PBE gives the (111) surface of antifluorite dipotassium selenide [Fm-3m, no. 225] (8.6 Å film) (remark: doubtful: it includes the strain energy of another functional's geometry) a surface formation energy of 0.12 J m-2.
PBE gives the (010) surface of Cd2ZnSTe2 [Cm, no. 8] (8.8 Å film) a surface formation energy of 0.22 J m-2.
LDA gives the (001) surface of Sr2CuO4 [I4/mmm, no. 139] (12.1 Å film) (remark: doubtful) a surface formation energy of 0.72 J m-2.
LDA predicts that the (11-20) surface of NiAl6 [R-3m, no. 166] (5.6 Å film) (remark: doubtful: it includes the strain energy of another functional's geometry) has a surface formation energy of 1.30 J m-2.
MACE-MPA-0 (machine-learned potential) gives the (11-20) surface of Sc3AlN4 [R-3m] (6.3 Å film) a surface formation energy of 2.12 J m-2.
PET-MAD-S 1.6+D3(BJ) (machine-learned potential) predicts that the (11-20) surface of AgCuClBr [P3m1, no. 156] (6.0 Å film) has a surface formation energy of 0.17 J m-2.
SevenNet-l3i5 (machine-learned potential) gives the (100) surface of Ru2IrCo [I4/mmm, no. 139] (7.4 Å film) a surface formation energy of 2.85 J m-2.
PBEsol gives the (001) surface of MoFe2B4 [Immm, no. 71] (6.3 Å film) a surface formation energy of 2.78 J m-2.
MACE-MPA-0 (machine-learned potential) predicts that the (11-20) surface of Pb4SnSe4Te [R3m, no. 160] (6.5 Å film) has a surface formation energy of 0.36 J m-2.
PET-MAD-S 1.6 (machine-learned potential) predicts that the (10-10) surface of Pt2CuAl6 [P-3m1, no. 164] (10.8 Å film) has a surface formation energy of 1.68 J m-2.
optB88-vdW gives the (100) surface of FeB-type HfSi [Pnma] (10.4 Å film) a surface formation energy of 2.63 J m-2.
PBEsol gives the (11-20) surface of layered LiMoO2 [R-3m, no. 166] (4.1 Å film) a surface formation energy of 1.94 J m-2.
revPBE predicts that the (100) surface of IrSbS [Pmn21] (7.7 Å film) has a surface formation energy of 1.26 J m-2.
PET-OMat-S (machine-learned potential) gives the (001) surface of Ta3Ge4Si2 [C2, no. 5] (13.4 Å film) a surface formation energy of 1.73 J m-2.
rigid-ion Morse (force field) gives the (010) surface of TiGeO4 [Cmmm] (16.3 Å film) a surface formation energy of 1.74 J m-2.
In the lab, Bi (phase not stated) shows a mean surface energy of 0.55 J/m² (523 K, approximate value). PBE gives the (10-11) surface of rhombohedral elemental bismuth [R-3m, no. 166] (18.9 Å film) a surface formation energy of 0.32 J m-2.
LDA predicts that the (100) surface of MoP2 [C2/m] (14.9 Å film) (remark: doubtful: it includes the strain energy of another functional's geometry) has a surface formation energy of 1.90 J m-2.
revTPSS predicts that the (100) surface of Pb5S4Se [C2/m, no. 12] (6.2 Å film) (remark: doubtful: it includes the strain energy of another functional's geometry) has a surface formation energy of 0.49 J m-2.
PET-OMAD-S (machine-learned potential) gives the (010) surface of InGa2Al2As5 [Cm] (6.2 Å film) a surface formation energy of 0.68 J m-2.
As measured, Al (Fm-3m) has a mean surface energy of 1.1 J/m² (300 K, approximate). PBE predicts that the (0001) surface of dhcp aluminium (11.8 Å film) has a surface formation energy of 0.84 J m-2.
rSCAN gives the (0001) surface of Cu3Sn [P63/mmc, no. 194] (8.5 Å film) (remark: doubtful: it includes the strain energy of another functional's geometry) a surface formation energy of 1.00 J m-2.
PET-OMAD-S+D3(BJ) (machine-learned potential) predicts that the (0001) surface of GaAlO3 [R-3, no. 148] (13.3 Å film) has a surface formation energy of 1.55 J m-2.
Experiment gives Ge (Fd-3m) a surface energy of 1.06 J/m² ({111} implied). WC predicts that the (0001) surface of germanium [P63/mmc, no. 194] (12.4 Å film) (remark: doubtful: it includes the strain energy of another functional's geometry) has a surface formation energy of 0.51 J m-2.
PBEsol predicts that the (101) surface of LaMn2Ge2 [I4/mmm, no. 139] (3.8 Å film) (remark: doubtful: it includes the strain energy of another functional's geometry) has a surface formation energy of 1.72 J m-2.